Simulation summary

Formula & System & Functional & Remark & Result \\
\hline
bare buckled-dimer Si(100)-p(2×2) + F (3.4 nm⁻²) & recoil ejection of SiF from the surface, kick along the outward normal to the group SiF as a whole, which has 3 Si-Si bonds to the surface and whose Si lies 1.52 Å below the highest atom, 1.18 nm² cell at 0 K & RPBE on r2SCAN geometries & the same calculation in r2SCAN missed its lab check on differences between elements' cohesive energies & energy to remove a neutral SiF fragment to infinity without any relaxation 5.45 eV \\
rearranged form of amorphous SiO2 with OH & recoil ejection of O from the surface, kick along the outward normal to the O atom, which has 2 O-Si bonds to the surface and lies 1.59 Å below the highest atom, 1.45 nm² cell at 0 K & HSE06 on r2SCAN geometries & not checked against measurements; a learned potential made the glass & rigid dissociation energy for loss of neutral O (no atoms relaxed) 9.09 eV \\
β-Si3N4(0001) with 6.0 NH2 and 6.0 NH per nm², then modified (added HCl: 2.7 per nm²) & recoil ejection of NH4 from the surface, kick along the outward normal to the group NH4 as a whole, which has no covalent bonds to the surface and whose N lies 1.01 Å below the highest atom, 1.50 nm² cell at 0 K & PBEsol on r2SCAN geometries & not checked against measurements; it's an ion on the surface but leaves neutral, so this includes moving an electron & energy to remove a neutral NH$_4$ fragment to infinity without any relaxation 5.50 eV \\
monolayer of MoS2, with one top S in 16 missing & recoil ejection of S from the surface, kick along the outward normal to the S atom, which has 3 S-Mo bonds to the surface and is outermost, 1.40 nm² cell at 0 K & PBEsol on r2SCAN geometries & not checked against measurements & rigid dissociation energy for loss of neutral S (no atoms relaxed) 6.69 eV \\
monoclinic-phase HfO$_2$(-111) without adsorbates & recoil ejection of O from the surface, kick along the outward normal to the O atom, which has 2 O-Hf bonds to the surface and is outermost, 1.31 nm² cell at 0 K & RPBE on r2SCAN geometries & not checked against measurements & rigid dissociation energy for loss of neutral O (no atoms relaxed) 9.26 eV \\
hydrogen-terminated Si$_{0.5}$Ge$_{0.5}$ (100)-(2×1) with singly capped dimer atoms, modified by adding 4.9 × 10¹⁴ cm⁻² of HCl & recoil ejection of GeH2 from the surface, kick along the outward normal to the group GeH2 as a whole, which has 1 Ge-Si and 1 Ge-Ge bonds to the surface and whose Ge lies 3.36 Å below the highest atom, 1.22 nm² cell at 0 K & PBEsol on r2SCAN geometries & not checked against measurements & energy to remove a neutral GeH$_2$ fragment to infinity without any relaxation 4.38 eV \\
clean Cu(111) + 18.2 H/nm² & recoil ejection of H from the surface, kick along the outward normal to the H atom, which has 3 H-Cu bonds to the surface and is outermost, 0.66 nm² cell at 0 K & r²SCAN & this method missed its lab check on differences between elements' cohesive energies & rigid dissociation energy for loss of neutral H (no atoms relaxed) 2.41 eV \\
hydroxylated α-Al2O3(1-102), with 4.1 terminal OH and 4.1 bridging OH per nm² & recoil ejection of OH from the surface, kick along the outward normal to the group OH as a whole, which has 1 O-Al bond to the surface and whose O lies 0.75 Å below the highest atom, 1.22 nm² cell at 0 K & PBEsol on r2SCAN geometries & not checked against measurements & energy to remove a neutral OH fragment to infinity without any relaxation 6.40 eV \\
initially bare TiN(100), then modified (N replaced by 2 O: 8.4 per nm²) & recoil ejection of O from the surface, kick along the outward normal to the O atom, which has 2 O-Ti bonds to the surface and is outermost, 0.71 nm² cell at 0 K & RPBE on r2SCAN geometries & not checked against measurements & rigid dissociation energy for loss of neutral O (no atoms relaxed) 8.78 eV \\